With r²SCAN+D3(BJ), we obtain for TiPtSTe3 (Pm) a lattice constant a of 6.293 Å, a cell length b of 3.773 Å, a lattice constant c of 6.314 Å, a D_calc of 7.306 g/cm3, an average nearest-neighbor distance of 2.544 Å and a ∠(a, c) of the conventional cell of 94.30 °.